formula & space group & system & functional & remark & surface energy [J/m2] \\
\hline
GaBN₂(112̄0) & P3m1, no. 156 & 4.3 Å thick layer & SevenNet-0 (machine-learned potential) & - & 0.80 \\
VWTaC₃(112̄0) & P3m1, no. 156 & 6.1 Å thick layer & PET-OMAD-S (machine-learned potential) & - & 2.94 \\
RhNi₄(101) & I4/m, no. 87 & 9.0 Å thick layer & r²SCAN & - & 2.53 \\
Au₆Sn₃Bi(100) & Cmc2₁, no. 36 & 9.3 Å thick layer & PBEsol & - & 0.50 \\
ordered Cd₀.₅Hg₀.₅S(010) & Pmc2₁, no. 26 & 21.5 Å thick layer & PBEsol+D3(BJ) & doubtful: it includes the strain energy of another functional's geometry & 0.51 \\
SrBiO₂Br(010) & P2₁/m, no. 11 & 8.5 Å thick layer & LDA & doubtful: it includes the strain energy of another functional's geometry & 0.57 \\
CaYPt₂(110) & Fm3̄m, no. 225 & 7.3 Å thick layer & PET-OMAD-S (machine-learned potential) & - & 0.98 \\
NbRhNi(100) & Amm2, no. 38 & 5.8 Å thick layer & r²SCAN+rVV10 & - & 2.80 \\
In₅Se(010) & Cm, no. 8 & 5.8 Å thick layer & r²SCAN & doubtful: it includes the strain energy of another functional's geometry & 0.33 \\
K₂NaNbO₄(100) & I4̄, no. 82 & 5.7 Å thick layer & HSE12s & doubtful: it includes the strain energy of another functional's geometry & 0.20 \\
YAuSi(001) & Pnma, no. 62 & 7.7 Å thick layer & r²SCAN & doubtful: it includes the strain energy of another functional's geometry & 1.60 \\
Ru₅Ir(101̄0) & P6̄2m, no. 189 & 12.1 Å thick layer & SCAN+rVV10 & doubtful: it includes the strain energy of another functional's geometry & 4.11 \\
La₃ZnIn₂(101) & P4/mmm, no. 123 & 10.8 Å thick layer & WC & - & 1.18 \\
Ti₂Ge(001) & I4/mmm, no. 139 & 14.3 Å thick layer & r²SCAN+SOC & - & 1.63 \\
Ca₂Rh(111) & Fm3̄m, no. 225 & 7.9 Å thick layer & r²SCAN+D3(BJ)-ATM+SOC & - & 0.69 \\
La₂Pd₆Sn(101̄1) & P3̄m1, no. 164 & 11.6 Å thick layer & mBEEF & doubtful: it includes the strain energy of another functional's geometry & 1.04 \\
WPt₄(110) & I4/m, no. 87 & 13.2 Å thick layer & r²SCAN & - & 2.36 \\
gamma-MnO2 & C2/m & (001) surface, 15.0 Å film & r²SCAN+rVV10 & not the ground state & 1.20 \\
Pd₃Ni₇(100) & C2/m, no. 12 & 12.7 Å thick layer & SevenNet-0 (machine-learned potential) & - & 1.73 \\
SrRhSn(100) & P4/nmm, no. 129 & 11.2 Å thick layer & PBEsol & - & 0.78 \\
cadmium silicon phosphide chalcopyrite(110) & - & 18.0 Å thick layer & PBEsol & - & 0.81 \\
MgZrSb(001) & I4/mmm, no. 139 & 7.4 Å thick layer & PET-OMat-S (machine-learned potential) & - & 0.48 \\
GdFeO3-type bismuth manganite(100) & - & 11.2 Å thick layer & LDA & doubtful: it includes the strain energy of another functional's geometry & 1.22 \\
BaNbRhAs₂(100) & I4̄m2, no. 119 & 8.2 Å thick layer & r²SCAN+SOC & doubtful: it includes the strain energy of another functional's geometry & 1.15 \\